Simulation summary

the reaction Ru(tmm)(CO)3* → Ru(CO)3* + tmm* on Ru(10-15) precovered with 2.4 tmm per nm² (1.69 nm² cell, tmm: trimethylenemethane) was studied in harmonic transition-state theory on optB88-vdW//rev-vdW-DF2 (remark: the same calculation in rev-vdW-DF2 missed its lab check on clean surfaces' barriers; a ligand is bound by another atom than usual; the barrier may be far too high, as the path may not begin at the reactant's lowest pose; may be too fast, as any rise to the separated fragments isn't counted), where its log₁₀ of the forward rate constant kf (s⁻¹) at 200 °C equals 7.1, its log₁₀ of the forward rate constant kf (s⁻¹) at 300 °C equals 8.4 and its log₁₀ of the forward rate constant kf (s⁻¹) at 400 °C equals 9.3.

Within RPBE//r2SCAN+rVV10, the removal of one surface atom as SiF2(g) on Si(100)-(2×1), with one Br on each dimer atom, after replacing 3.4 Br per nm² by F (1.18 nm² cell) (remark: not checked against measurements; an upper bound) is found to have a minimum removal energy over the sites sampled, any ligands coming from the surface of 3.98 eV.

cleavage of the ring–SiI3 bond in cyclo[C(CH3)(SiI3)CHCHCHCH]*, giving (MeCp)* and SiI3*, on the (210) face of HfSi terminated by Si (axes b < c < a) was studied in harmonic transition-state theory on RPBE//rev-vdW-DF2 (remark: an adsorbate has partly split; it probably has a faster way to split; further bonds break past the saddle), where its log₁₀ of the forward rate constant kf (s⁻¹) at 200 °C equals 11.3, its log₁₀ of the forward rate constant kf (s⁻¹) at 300 °C equals 11.7, its log₁₀ of the forward rate constant kf (s⁻¹) at 400 °C equals 12.0 and its log10 of the reverse rate constant in s⁻¹ at 300 °C, per site at unit coverages equals -7.5.

A Cl atom (bonded to C of the surface) of reacted SiCl4 (split into Cl3Si (on C) and Cl (on C)) on clean diamond C(100)(2×1), symmetric-dimer reconstruction (surface coverage 0.99 nm⁻²) was studied in HSE06 ΔSCF on r2SCAN+rVV10 geometries (remark: not checked against measurements; other products may be lower), where its chemical shift ΔEb of the chlorine 2p3/2 binding energy relative to chlorine bonded to silicon in SiCl4 vapour equals -1.65 eV.